Crystal	Symmetry	Functional	Average volume per atom [Å³ per atom]
rhombohedral InLi2RbBr6	R-3	DFT-PBEsol	32
orthorhombic ordered Sc0.5Al0.5N	Pmmm	PET-OMAD-S (machine-learned potential)	10